HISS predicts that the (Naᵢ + Au(Si)) complex in diamond cubic Si (total magnetization (μB): 0 for q = 0, 1 for q = -1, metastable minimum for q = 0) (remark: the spin is unsure; a lower electronic state was found; such values missed their lab check) has a vertical luminescence energy for conduction-band electron capture, initial defect charge 0 of 0.43 eV, an E_opt (vertical), electron photoionization to the conduction band from charge -1 of 0.79 eV, a vertical optical emission energy, defect to valence band, charge -1 before capture of 0.63 eV and a vertical valence-band-to-defect transition energy, initial charge 0 of 0.99 eV. ωB97M-V//ωB97X-D3(BJ) predicts that gaseous ScCl2(PH3) (name: dichloro(phosphine)scandium) (remark: not checked against measurements) has an adiabatic electron affinity (optimised anion fragmented but still loosely held together) of 0.80 eV. HSE06-D3(BJ)//r²SCAN+rVV10 with a ωB97M-V cluster correction gives the reaction O-MoCl4* + H2O2 → O-MoCl3(OOH)* + HCl (co-reactant's ligand exchange; following O-H* + MoCl5 → O-MoCl4* + HCl; the grafted Mo is bonded to one O of the surface) on α-cristobalite SiO2(101) with 4.9 single silanols per nm² (1.63 nm² cell) (remark: not checked against measurements) an adsorption energy prior to reaction, negative for binding of -0.98 eV. HSE06-D3(BJ)//r²SCAN+rVV10 with a ωB97M-V cluster correction predicts that the reaction SnH3* + H* → SnH2* + H2(g) (elimination from an adsorbed fragment; the group's H leaves with the other site's H) at the two atoms of one dimer (Ge-SnH3 and Ge-H) on otherwise hydrogen-covered, 2×1-reconstructed (001) surface of silicon (slab area 2.36 nm² per cell) (remark: not checked against measurements; the path ends above the lowest product, and the step's own rise may be far lower; the path's product lies well above the lowest) has an overall kinetic barrier (largest E_later − E_earlier over all pairs of states, counting desorption) of 1.90 eV. r²SCAN+rVV10//rev-vdW-DF2 predicts that the bond scission of adsorbed CH₂CHCHCH₂ that gives CH₂CHCHCH* and H* on iridium (100) (remark: not checked against measurements) has an energy of reaction with all species adsorbed separately of -0.40 eV. B3LYP-D4/C-PCM gives the 2nd intermediate of water cleaving the Si–N bond of SiF₃–NHSiH₃ (cluster model, silicon nitride) in aqueous solution (4 further explicit waters, in pure water, associative path; at this point: adduct) a Si–N(leaving group) distance of 1.740 Å, a new Si–O bond length of 1.678 Å and an entering group–reaction centre–leaving group bond angle of 124 deg. RPBE predicts that Si dangling bond with two Si and one O back bonds near the Si(001)/Al₂O₃ interface (0.6 Å into the Si from interface 1, the upper (001) face of Si against Al2O3, total charge 0, reaction: Si-H + HCl → Si-Cl + H2) (remark: one path at one site in one model; not checked against measurements) has an asymptotic reaction energy (separated reactants to separated products) of 0.28 eV. DFT-r2SCAN gives Clᵢ in WC [P-6m2, hexagonal] (minimum-energy configuration, Cl_C plus kicked-out C, Cl coordination 6 W + 9 C, off-lattice host C) a Cl LVM energy (lowest of 3 modes, fixed host) of 50 meV, a second-lowest of the three local vibrational mode energies of Cl (host atoms fixed) of 52 meV and a highest Cl vibrational frequency ħω in the rigid-lattice approximation of 53 meV. G0W0@ωB97X-D3(BJ)//ωB97X-D3(BJ) gives gaseous Ni(CO)2(PH3) (name: dicarbonyl(phosphine)nickel) (remark: not checked against measurements) a negative of the energy of occupied level 7 relative to vacuum, counted from the highest, degenerate levels grouped of 14.4 eV, a negative of the energy of occupied level 8 relative to vacuum, counted from the highest, degenerate levels grouped of 14.4 eV, a negative of the energy of occupied level 9 relative to vacuum, counted from the highest, degenerate levels grouped of 15.5 eV, a negative of the energy of occupied level 10 relative to vacuum, counted from the highest, degenerate levels grouped of 18.6 eV, a negative of the energy of occupied level 11 relative to vacuum, counted from the highest, degenerate levels grouped of 21.6 eV and a negative of the energy of occupied level 12 relative to vacuum, counted from the highest, degenerate levels grouped of 34.5 eV. r²SCAN+rVV10 gives the band of the N-H stretch of hydrogen-bonded NH2 bonded to Hf and Si (one mode per cell) at the reacting site before the step N-HfCl(NH2)2* + NH3 → N-Hf(NH2)3* + HCl (earlier: HfCl4 binds at N-H and loses Cl as HCl, then NH3 replaces the grafted group's Cl with NH2, releasing HCl (twice)) on β-Si₃N₄(0001) surface terminated with 6.0 NH₂ and 6.0 NH per nm² (supercell cross-section 1.5 nm²) a mean internuclear distance r of the bonds taking part in the stretch of 1.036 Å, a k_∥ (Cartesian, interatomic, along the bond) of 32.7 eV/Å² and a d(H···N) of 2.01 Å. DFT-PBEsol predicts that wurtzite AlN with 8.33% Mg and 8.33% Hf on the cation sublattice ((0001)-oriented film at 0% biaxial strain, single Al₄₀Mg₄Hf₄N₄₈ special quasirandom structure, lowest unconstrained polarization-switching path found for 48 formula units) (remark: not checked against measurements) has an energy barrier to polarisation reversal, ΔE_b of 78.8 meV per formula unit. DD-PBE0 on HSE06 geometries gives Ca(Al) in wurtzite AlN (charge 0, spin 1/2, about Cs symmetry, nucleus: N with 4 Al at 1.86 to 1.90 Å, 2.78 Å from the atom with the most spin, mean of 2 alike) a ¹⁴N Fermi contact hyperfine constant of 3.60 MHz, a dipolar hyperfine coupling T of ¹⁴N (A∥ = A_iso + 2T) of 3.31 MHz, a ¹⁴N quadrupole coupling constant e²qQ/h of -0.08 MHz and a net spin within the atom's Voronoi cell of 0.057 electrons.